{"compound": "ZnHf₂C", "space_group": "#160", "method": "r2SCAN", "interband part of Im ε(ω) at a photon energy of 3 eV": 8.3, "interband part of Im ε(ω) at a photon energy of 5 eV": 7.2}
{"compound": "RhTl₂Br₆", "space_group": "#225", "method": "r²SCAN+rVV10", "interband part of Im ε(ω) at a photon energy of 0.5 eV": 4.0, "interband part of Im ε(ω) at a photon energy of 0.75 eV": 2.4, "interband part of Im ε(ω) at a photon energy of 1 eV": 0.90, "interband part of Im ε(ω) at a photon energy of 1.25 eV": 0.23, "interband part of Im ε(ω) at a photon energy of 1.5 eV": 0.12, "interband part of Im ε(ω) at a photon energy of 2 eV": 0.83}
{"compound": "IrMg₂B₆", "space_group": "#55", "method": "r2SCAN", "interband part of Im ε(ω) at a photon energy of 3 eV": 10, "interband part of Im ε(ω) at a photon energy of 5 eV": 10}
{"compound": "AlSc₂YO", "space_group": "#123", "method": "r2SCAN", "interband part of Im ε(ω) at a photon energy of 3 eV": 9.6, "interband part of Im ε(ω) at a photon energy of 5 eV": 5.6}
{"compound": "AuIrZr₄", "space_group": "#123", "method": "r2SCAN", "interband part of Im ε(ω) at a photon energy of 0.5 eV": 68, "interband part of Im ε(ω) at a photon energy of 0.75 eV": 54, "interband part of Im ε(ω) at a photon energy of 1 eV": 45, "interband part of Im ε(ω) at a photon energy of 1.25 eV": 34, "interband part of Im ε(ω) at a photon energy of 1.5 eV": 33, "interband part of Im ε(ω) at a photon energy of 2 eV": 26}
{"compound": "AlGaFe₂", "space_group": "#139", "method": "r2SCAN", "interband part of Im ε(ω) at a photon energy of 0.5 eV": 37, "interband part of Im ε(ω) at a photon energy of 0.75 eV": 23, "interband part of Im ε(ω) at a photon energy of 1 eV": 25, "interband part of Im ε(ω) at a photon energy of 1.25 eV": 18, "interband part of Im ε(ω) at a photon energy of 1.5 eV": 18, "interband part of Im ε(ω) at a photon energy of 2 eV": 15}
{"compound": "Cu3Ag3Zn2", "space_group": "Pm", "method": "r2SCAN", "interband part of Im ε(ω) at a photon energy of 0.5 eV": 47, "interband part of Im ε(ω) at a photon energy of 0.75 eV": 21, "interband part of Im ε(ω) at a photon energy of 1 eV": 34, "interband part of Im ε(ω) at a photon energy of 1.25 eV": 19, "interband part of Im ε(ω) at a photon energy of 1.5 eV": 12, "interband part of Im ε(ω) at a photon energy of 2 eV": 5.0}
{"compound": "Pd₆La₂P", "space_group": "#166", "method": "r2SCAN", "interband part of Im ε(ω) at a photon energy of 3 eV": 13, "interband part of Im ε(ω) at a photon energy of 5 eV": 8.8}
{"compound": "InCu₄Ho", "space_group": "#216", "method": "r2SCAN", "interband part of Im ε(ω) at a photon energy of 3 eV": 13, "interband part of Im ε(ω) at a photon energy of 5 eV": 7.6}
{"compound": "InZn₄Au₃Ca₂", "space_group": "#115", "method": "r2SCAN", "interband part of Im ε(ω) at a photon energy of 0.5 eV": 71, "interband part of Im ε(ω) at a photon energy of 0.75 eV": 48, "interband part of Im ε(ω) at a photon energy of 1 eV": 35, "interband part of Im ε(ω) at a photon energy of 1.25 eV": 22, "interband part of Im ε(ω) at a photon energy of 1.5 eV": 26, "interband part of Im ε(ω) at a photon energy of 2 eV": 13}
{"compound": "Ca2AuSb", "space_group": "Amm2", "method": "r²SCAN+rVV10", "interband part of Im ε(ω) at a photon energy of 3 eV": 11, "interband part of Im ε(ω) at a photon energy of 5 eV": 7.1}
{"compound": "TiW", "space_group": "I4/mmm", "method": "r2SCAN", "interband part of Im ε(ω) at a photon energy of 3 eV": 17, "interband part of Im ε(ω) at a photon energy of 5 eV": 18}
{"compound": "Ti5Co4Ag", "space_group": "P4/mmm", "method": "r2SCAN", "interband part of Im ε(ω) at a photon energy of 0.5 eV": 74, "interband part of Im ε(ω) at a photon energy of 0.75 eV": 36, "interband part of Im ε(ω) at a photon energy of 1 eV": 20, "interband part of Im ε(ω) at a photon energy of 1.25 eV": 15, "interband part of Im ε(ω) at a photon energy of 1.5 eV": 18, "interband part of Im ε(ω) at a photon energy of 2 eV": 17}
{"compound": "TaLa₅N₆", "space_group": "#12", "method": "r2SCAN", "interband part of Im ε(ω) at a photon energy of 0.5 eV": 16, "interband part of Im ε(ω) at a photon energy of 0.75 eV": 10, "interband part of Im ε(ω) at a photon energy of 1 eV": 5.0, "interband part of Im ε(ω) at a photon energy of 1.25 eV": 3.6, "interband part of Im ε(ω) at a photon energy of 1.5 eV": 2.3, "interband part of Im ε(ω) at a photon energy of 2 eV": 3.0}
{"compound": "AgNiMg₂", "space_group": "#123", "method": "r2SCAN", "interband part of Im ε(ω) at a photon energy of 0.5 eV": 70, "interband part of Im ε(ω) at a photon energy of 0.75 eV": 38, "interband part of Im ε(ω) at a photon energy of 1 eV": 16, "interband part of Im ε(ω) at a photon energy of 1.25 eV": 11, "interband part of Im ε(ω) at a photon energy of 1.5 eV": 11, "interband part of Im ε(ω) at a photon energy of 2 eV": 12}
{"compound": "CoZr₂", "space_group": "#63", "method": "r2SCAN", "interband part of Im ε(ω) at a photon energy of 0.5 eV": 68, "interband part of Im ε(ω) at a photon energy of 0.75 eV": 42, "interband part of Im ε(ω) at a photon energy of 1 eV": 35, "interband part of Im ε(ω) at a photon energy of 1.25 eV": 31, "interband part of Im ε(ω) at a photon energy of 1.5 eV": 31, "interband part of Im ε(ω) at a photon energy of 2 eV": 24}